Computed values

| Compound | Symmetry | Case | Functional | Remark | Result |
|---|---|---|---|---|---|
| Ga2PSb | R3m | -1.2% biaxial strain in the (0001) plane | r²SCAN+rVV10 | - | energy relative to the unstrained cell 3.369 meV/atom; mean in-plane stress, positive in tension -1.902 GPa |
| BaCu2GeSe4 | I222 | +0.75% biaxial strain in the (001) plane | r²SCAN | - | energy relative to the unstrained cell 0.646 meV/atom; mean in-plane stress, positive in tension 0.525 GPa |
| beta-Sn | I41/amd | -1.2% uniaxial strain along [100] | TPSS | doubtful | energy relative to the unstrained cell -0.911 meV/atom |
| CsKCd2SPo2 | Cm | +1.2% biaxial strain in the (001) plane | r²SCAN+rVV10 | - | energy relative to the unstrained cell 1.089 meV/atom; mean in-plane stress, positive in tension 0.388 GPa |
| A-type La2O3 | - | -0.75% uniaxial strain along [1-100] | PET-MAD-S 1.6+D3(BJ) (machine-learned potential) | - | energy relative to the unstrained cell 0.175 meV/atom; uniaxial stress, positive in tension -0.514 GPa |
| TaIrGe | F-43m | +0.8% biaxial strain in the (110) plane | r²SCAN | - | energy relative to the unstrained cell 2.468 meV/atom; mean in-plane stress, positive in tension 2.796 GPa |
| K5H4F | R-3m | +2.4% shear strain between [0001] and [11-20] | r²SCAN+D3(BJ) | - | energy relative to the unstrained cell 0.574 meV/atom; shear stress 0.364 GPa |
| V4Ni | C2/m | +1.5% biaxial strain in the (001) plane | PET-OMat-S (machine-learned potential) | - | energy relative to the unstrained cell 4.042 meV/atom; mean in-plane stress, positive in tension 3.438 GPa |
| Cs3Bi2Br9 | P-3m1 | +3% biaxial strain in the (0001) plane, other dimensions held | PET-OMat-S (machine-learned potential) | - | energy relative to the unstrained cell 4.324 meV/atom; mean in-plane stress, positive in tension 0.480 GPa |
| InAl4PAs4 | R3m | +1.5% uniaxial strain along [0001], other dimensions held | r²SCAN | - | energy relative to the unstrained cell 2.424 meV/atom; uniaxial stress, positive in tension 2.189 GPa |
| CsRbTeF6 | P3 | +1% biaxial strain in the (0001) plane, other dimensions held | r²SCAN | - | energy relative to the unstrained cell 0.698 meV/atom; mean in-plane stress, positive in tension 0.583 GPa |
| Ba4SeS2Te | Pmmm | +1% uniaxial strain along [001] | r²SCAN | - | energy relative to the unstrained cell 0.565 meV/atom; uniaxial stress, positive in tension 0.491 GPa |
| InO | I4/mmm | +1% biaxial strain in the (001) plane | PET-OMAD-S+D3(BJ) (machine-learned potential) | - | energy relative to the unstrained cell 1.814 meV/atom; mean in-plane stress, positive in tension 1.595 GPa |
| Ga2Sb | P63/mmc | +2.4% uniaxial strain along [0001] | GGA-PBEsol | doubtful | energy relative to the unstrained cell 2.764 meV/atom |
| MgZn4Se3Te2 | R3m | -2% biaxial strain in the (0001) plane | r²SCAN+rVV10 | - | energy relative to the unstrained cell 7.202 meV/atom; mean in-plane stress, positive in tension -2.330 GPa |
| MgZn3O4 | Cmmm | -0.8% uniaxial strain along [100] | rigid-ion Morse (force field) | - | energy relative to the unstrained cell 0.523 meV/atom; uniaxial stress, positive in tension -2.324 GPa |